First-principles data

Crystal, Case, Theory, Remark, ¹¹⁵In quadrupolar coupling constant C_Q [MHz]
amorphous InGaZnO4 (cooled at 270 K/ps), "In atom (bonded to 6 O; 3.22 Å from the defect) at interstitial H (charge -1; as H on metal; nearest metals Ga at 1.7 Å, Zn at 1.8 Å, Zn at 2.6 Å, In at 3.0 Å and Ga at 3.1 Å)", LAK on r2SCAN geometries, "such values missed their lab check, which had only other elements; a learned potential made the glass; usually not the lowest form at this charge", -181